Calculated properties

r²SCAN predicts that BeCo2O4 (#227) has a G-modulus of 145 GPa and a Young's modulus (Y) of 364 GPa. r2SCAN+U+rVV10 gives Mn7Pt2I14 (P-3) (remark: the magnetic order is undecided) a site magnetic moment (max.) of 4.63 μ_B, a net magnetization of 0.08 T and a ferromagnetic stabilization energy relative to the lowest competing magnetic order of -5 meV per magnetic atom. r2SCAN+rVV10 gives Hg3Te2Se (Imm2) a Wulff shape elongation of 1.22, a flatness of the crystal's equilibrium form of 1.04, a Wulff area fraction of the main facet family of 52 %, a weighted surface energy of the Wulff shape of 0.26 J/m2, an E_form (5 nm NP) of -0.110 eV atom⁻¹ and an ECS sphericity of 0.92. r²SCAN gives Li11Ti24N36 (#65) a G-modulus of 148 GPa and a Young's modulus (Y) of 362 GPa.